Simulation summary

calcium squarate (CaC4O4) [No. 141], p-type transport
functional: r²SCAN with spin–orbit coupling
S at carrier concentration 1e+18 cm⁻³ and T = 600 K: 818 μV K⁻¹
S at carrier concentration 1e+19 cm⁻³ and T = 600 K: 619 μV K⁻¹
S at carrier concentration 1e+20 cm⁻³ and T = 600 K: 421 μV K⁻¹
S at carrier concentration 1e+21 cm⁻³ and T = 600 K: 221 μV K⁻¹

MgSnTe2 [R-3m], electrons
functional: r²SCAN with spin–orbit coupling
remark: The undoped crystal's own electrons and holes change the coefficient by 10 μV/K or more up to 10²⁰ per cm³ at 300 K, up to 10²⁰ at 600 K and up to 10²⁰ at 900 K, and the second set's often at heavier doping and lower temperature too. Those values hang on the overlap, and on giving electrons and holes the same relaxation time. r2SCAN can close a real gap. HSE06 gives these bands no gap
S at carrier concentration 1e+18 cm⁻³ and T = 600 K: -95 μV K⁻¹
S at carrier concentration 1e+19 cm⁻³ and T = 600 K: -106 μV K⁻¹
S at carrier concentration 1e+20 cm⁻³ and T = 600 K: -144 μV K⁻¹
S at carrier concentration 1e+21 cm⁻³ and T = 600 K: -65 μV K⁻¹

Li2Sb [No. 190], p-type transport
functional: r²SCAN with spin–orbit coupling
remark: The undoped crystal's own electrons and holes change the coefficient by 10 μV/K or more up to 10²¹ per cm³ at 300 K, up to 10²¹ at 600 K and up to 10²¹ at 900 K, and the second set's often at heavier doping and lower temperature too. Those values, of which some even have their sign reversed, hang on the overlap, and on giving electrons and holes the same relaxation time. r2SCAN can close a real gap. HSE06 gives these bands no gap
S at carrier concentration 1e+18 cm⁻³ and T = 600 K: 0 μV K⁻¹
S at carrier concentration 1e+19 cm⁻³ and T = 600 K: 0 μV K⁻¹
S at carrier concentration 1e+20 cm⁻³ and T = 600 K: 1 μV K⁻¹
S at carrier concentration 1e+21 cm⁻³ and T = 600 K: 0 μV K⁻¹

In2GeS4 [No. 12], electron transport
functional: HSE06 with spin–orbit coupling
S at carrier concentration 1e+18 cm⁻³ and T = 600 K: -561 μV K⁻¹
S at carrier concentration 1e+19 cm⁻³ and T = 600 K: -365 μV K⁻¹
S at carrier concentration 1e+20 cm⁻³ and T = 600 K: -188 μV K⁻¹
S at carrier concentration 1e+21 cm⁻³ and T = 600 K: -59 μV K⁻¹

lithium metatantalate (LiTaO3) [No. 2], electron transport
functional: r²SCAN with spin–orbit coupling
remark: The electrons are so heavy that they may hop rather than move in bands, which the calculation assumes
S at carrier concentration 1e+18 cm⁻³ and T = 600 K: -832 μV K⁻¹
S at carrier concentration 1e+19 cm⁻³ and T = 600 K: -634 μV K⁻¹
S at carrier concentration 1e+20 cm⁻³ and T = 600 K: -436 μV K⁻¹
S at carrier concentration 1e+21 cm⁻³ and T = 600 K: -235 μV K⁻¹

Zr3Pd4Bi2Sb2 [I-42m], electrons
functional: r²SCAN with spin–orbit coupling
remark: The undoped crystal's own electrons and holes change the coefficient by 10 μV/K or more up to 10¹⁸ per cm³ at 600 K and up to 10¹⁹ at 900 K, and the second set's often at heavier doping and lower temperature too. Those values hang on the gap, and on giving electrons and holes the same relaxation time. HSE06 gives these bands a gap of 0.78 eV
S at carrier concentration 1e+18 cm⁻³ and T = 600 K: -596 μV K⁻¹
S at carrier concentration 1e+19 cm⁻³ and T = 600 K: -452 μV K⁻¹
S at carrier concentration 1e+20 cm⁻³ and T = 600 K: -266 μV K⁻¹
S at carrier concentration 1e+21 cm⁻³ and T = 600 K: -109 μV K⁻¹

BaTaVO6 [No. 143], p-type transport
functional: HSE06 with spin–orbit coupling
S at carrier concentration 1e+18 cm⁻³ and T = 600 K: 772 μV K⁻¹
S at carrier concentration 1e+19 cm⁻³ and T = 600 K: 574 μV K⁻¹
S at carrier concentration 1e+20 cm⁻³ and T = 600 K: 380 μV K⁻¹
S at carrier concentration 1e+21 cm⁻³ and T = 600 K: 207 μV K⁻¹

C3H8CaNO7P [No. 4], electron transport
functional: r²SCAN with spin–orbit coupling
S at carrier concentration 1e+18 cm⁻³ and T = 600 K: -721 μV K⁻¹
S at carrier concentration 1e+19 cm⁻³ and T = 600 K: -522 μV K⁻¹
S at carrier concentration 1e+20 cm⁻³ and T = 600 K: -325 μV K⁻¹
S at carrier concentration 1e+21 cm⁻³ and T = 600 K: -132 μV K⁻¹

ScPSe4 [No. 2], electron transport
functional: HSE06 with spin–orbit coupling
S at carrier concentration 1e+18 cm⁻³ and T = 600 K: -603 μV K⁻¹
S at carrier concentration 1e+19 cm⁻³ and T = 600 K: -406 μV K⁻¹
S at carrier concentration 1e+20 cm⁻³ and T = 600 K: -211 μV K⁻¹
S at carrier concentration 1e+21 cm⁻³ and T = 600 K: -56 μV K⁻¹

rubidium hexafluorotitanate(IV) (Rb2TiF6) [No. 186], electron transport
functional: HSE06 with spin–orbit coupling
remark: The electrons are so heavy that they may hop rather than move in bands, which the calculation assumes
S at carrier concentration 1e+18 cm⁻³ and T = 600 K: -912 μV K⁻¹
S at carrier concentration 1e+19 cm⁻³ and T = 600 K: -713 μV K⁻¹
S at carrier concentration 1e+20 cm⁻³ and T = 600 K: -514 μV K⁻¹
S at carrier concentration 1e+21 cm⁻³ and T = 600 K: -314 μV K⁻¹

double perovskite Sr2CaTeO6, electron transport
functional: HSE06 with spin–orbit coupling
S at carrier concentration 1e+18 cm⁻³ and T = 600 K: -491 μV K⁻¹
S at carrier concentration 1e+19 cm⁻³ and T = 600 K: -296 μV K⁻¹
S at carrier concentration 1e+20 cm⁻³ and T = 600 K: -124 μV K⁻¹

lanthanum dimolybdate (La2Mo2O9) [No. 1], electron transport
functional: HSE06 with spin–orbit coupling
remark: The electrons are so heavy that they may hop rather than move in bands, which the calculation assumes
S at carrier concentration 1e+18 cm⁻³ and T = 600 K: -737 μV K⁻¹
S at carrier concentration 1e+19 cm⁻³ and T = 600 K: -538 μV K⁻¹
S at carrier concentration 1e+20 cm⁻³ and T = 600 K: -340 μV K⁻¹
S at carrier concentration 1e+21 cm⁻³ and T = 600 K: -136 μV K⁻¹

Ag5BiF8 [No. 119], electron transport
functional: r²SCAN with spin–orbit coupling
S at carrier concentration 1e+18 cm⁻³ and T = 600 K: -663 μV K⁻¹
S at carrier concentration 1e+19 cm⁻³ and T = 600 K: -465 μV K⁻¹
S at carrier concentration 1e+20 cm⁻³ and T = 600 K: -268 μV K⁻¹
S at carrier concentration 1e+21 cm⁻³ and T = 600 K: -92 μV K⁻¹

Sr2ZnSbP [No. 36], p-type transport
functional: r²SCAN with spin–orbit coupling
remark: The undoped crystal's own electrons and holes change the coefficient by 10 μV/K or more up to 10¹⁸ per cm³ at 600 K and up to 10¹⁹ at 900 K, and the second set's often at heavier doping and lower temperature too. Those values hang on the gap, and on giving electrons and holes the same relaxation time. r2SCAN usually makes a gap too narrow. HSE06 gives these bands a gap of 0.62 eV
S at carrier concentration 1e+18 cm⁻³ and T = 600 K: 250 μV K⁻¹
S at carrier concentration 1e+19 cm⁻³ and T = 600 K: 245 μV K⁻¹
S at carrier concentration 1e+20 cm⁻³ and T = 600 K: 96 μV K⁻¹

Rb2AgNbS4 [No. 70], p-type transport
functional: r²SCAN with spin–orbit coupling
S at carrier concentration 1e+18 cm⁻³ and T = 600 K: 736 μV K⁻¹
S at carrier concentration 1e+19 cm⁻³ and T = 600 K: 538 μV K⁻¹
S at carrier concentration 1e+20 cm⁻³ and T = 600 K: 341 μV K⁻¹
S at carrier concentration 1e+21 cm⁻³ and T = 600 K: 157 μV K⁻¹

calcium pyrotantalate (Ca2Ta2O7) [No. 12], p-type transport
functional: r²SCAN with spin–orbit coupling
S at carrier concentration 1e+18 cm⁻³ and T = 600 K: 790 μV K⁻¹
S at carrier concentration 1e+19 cm⁻³ and T = 600 K: 592 μV K⁻¹
S at carrier concentration 1e+20 cm⁻³ and T = 600 K: 396 μV K⁻¹
S at carrier concentration 1e+21 cm⁻³ and T = 600 K: 214 μV K⁻¹

LaAgSnTe3 [P21/m], electrons
functional: r²SCAN with spin–orbit coupling
remark: The undoped crystal's own electrons and holes change the coefficient by 10 μV/K or more up to 10¹⁸ per cm³ at 900 K, and the second set's often at heavier doping and lower temperature too. Those values hang on the gap, and on giving electrons and holes the same relaxation time. r2SCAN usually makes a gap too narrow. HSE06 gives these bands a gap of 1.10 eV
S at carrier concentration 1e+18 cm⁻³ and T = 600 K: -626 μV K⁻¹
S at carrier concentration 1e+19 cm⁻³ and T = 600 K: -429 μV K⁻¹
S at carrier concentration 1e+20 cm⁻³ and T = 600 K: -240 μV K⁻¹
S at carrier concentration 1e+21 cm⁻³ and T = 600 K: -79 μV K⁻¹

monoclinic yttrium oxide hydroxide, p-type transport
functional: HSE06 with spin–orbit coupling
S at carrier concentration 1e+18 cm⁻³ and T = 600 K: 685 μV K⁻¹
S at carrier concentration 1e+19 cm⁻³ and T = 600 K: 487 μV K⁻¹
S at carrier concentration 1e+20 cm⁻³ and T = 600 K: 291 μV K⁻¹
S at carrier concentration 1e+21 cm⁻³ and T = 600 K: 116 μV K⁻¹

Nb4AlC3 MAX phase, p-type transport
functional: r²SCAN with spin–orbit coupling
remark: The undoped crystal's own electrons and holes change the coefficient by 10 μV/K or more up to 10²¹ per cm³ at 300 K, up to 10²¹ at 600 K and up to 10²¹ at 900 K, and the second set's often at heavier doping and lower temperature too. Those values, of which some even have their sign reversed, hang on the overlap, and on giving electrons and holes the same relaxation time. r2SCAN can close a real gap. HSE06 gives these bands no gap
S at carrier concentration 1e+18 cm⁻³ and T = 600 K: -26 μV K⁻¹
S at carrier concentration 1e+19 cm⁻³ and T = 600 K: -26 μV K⁻¹
S at carrier concentration 1e+20 cm⁻³ and T = 600 K: -26 μV K⁻¹
S at carrier concentration 1e+21 cm⁻³ and T = 600 K: -26 μV K⁻¹

MgHgO2 [R-3m], holes
functional: HSE06 with spin–orbit coupling
S at carrier concentration 1e+18 cm⁻³ and T = 600 K: 762 μV K⁻¹
S at carrier concentration 1e+19 cm⁻³ and T = 600 K: 564 μV K⁻¹
S at carrier concentration 1e+20 cm⁻³ and T = 600 K: 369 μV K⁻¹
S at carrier concentration 1e+21 cm⁻³ and T = 600 K: 193 μV K⁻¹

LiErS2 [R-3m], holes
functional: HSE06
S at carrier concentration 1e+18 cm⁻³ and T = 600 K: 657 μV K⁻¹
S at carrier concentration 1e+19 cm⁻³ and T = 600 K: 459 μV K⁻¹
S at carrier concentration 1e+20 cm⁻³ and T = 600 K: 264 μV K⁻¹
S at carrier concentration 1e+21 cm⁻³ and T = 600 K: 111 μV K⁻¹

BaMg2Pb2 [No. 129], p-type transport
functional: HSE06 with spin–orbit coupling
S at carrier concentration 1e+18 cm⁻³ and T = 600 K: -38 μV K⁻¹
S at carrier concentration 1e+19 cm⁻³ and T = 600 K: -38 μV K⁻¹
S at carrier concentration 1e+20 cm⁻³ and T = 600 K: -43 μV K⁻¹
S at carrier concentration 1e+21 cm⁻³ and T = 600 K: -57 μV K⁻¹

dibarium silicide (Ba2Si) [No. 62], electron transport
functional: HSE06 with spin–orbit coupling
S at carrier concentration 1e+18 cm⁻³ and T = 600 K: -181 μV K⁻¹
S at carrier concentration 1e+19 cm⁻³ and T = 600 K: -254 μV K⁻¹
S at carrier concentration 1e+20 cm⁻³ and T = 600 K: -111 μV K⁻¹

TiS3 [Cmcm], electrons
functional: r²SCAN with spin–orbit coupling
remark: The undoped crystal's own electrons and holes change the coefficient by 10 μV/K or more up to 10¹⁹ per cm³ at 600 K and up to 10²⁰ at 900 K, and the second set's often at heavier doping and lower temperature too. Those values, of which some even have their sign reversed, hang on the gap, and on giving electrons and holes the same relaxation time. r2SCAN usually makes a gap too narrow. HSE06 gives these bands a gap of 1.00 eV
S at carrier concentration 1e+18 cm⁻³ and T = 600 K: -119 μV K⁻¹
S at carrier concentration 1e+19 cm⁻³ and T = 600 K: -381 μV K⁻¹
S at carrier concentration 1e+20 cm⁻³ and T = 600 K: -220 μV K⁻¹
S at carrier concentration 1e+21 cm⁻³ and T = 600 K: -82 μV K⁻¹